Calculated properties

PW91 gives TaNb$_{3}$N$_{4}$ (P3m1) (remark: doubtful: it includes the strain energy of another functional's geometry) an energy of formation of -1.2 eV/atom.
MS2 gives NbTaTi$_{2}$Si$_{4}$ (Pmmm) (remark: doubtful: it includes the strain energy of another functional's geometry) an energy of formation of -0.4 eV/atom.
PBEsol gives La$_{8}$Te (P$\bar{6}$2m) an energy of formation of -0.3 eV/atom.
LDA gives NiMo (P4/mmm) (remark: doubtful: it includes the strain energy of another functional's geometry) an energy of formation of 0.0 eV/atom.